Simulation summary

Within r²SCAN+rVV10, CaBaK2Sb2 (Pmc2_1) is found to have an average Bader volume per K atom of 25.4 Å^3, an average Bader volume per Ba atom of 31.9 Å^3, an average Bader volume per Ca atom of 17.2 Å^3 and an average Bader volume per Sb atom of 65.3 Å^3. Within r²SCAN+rVV10, MgHg3Br8 (R-3m) is found to have an average Bader volume per Mg atom of 6.1 Å^3, an average Bader volume per Hg atom of 20.7 Å^3 and an average Bader volume per Br atom of 34.6 Å^3. InZn3Au12 (P4/mmm) was studied in DFT (r2SCAN), where its average Bader volume per Au atom equals 18.6 Å^3, its average Bader volume per Zn atom equals 11.6 Å^3 and its average Bader volume per In atom equals 15.4 Å^3. Within DFT (r2SCAN), Cu5Pd6Hf (Cmmm) is found to have an average Bader volume per Hf atom of 11.9 Å^3, an average Bader volume per Pd atom of 16.3 Å^3 and an average Bader volume per Cu atom of 11.5 Å^3.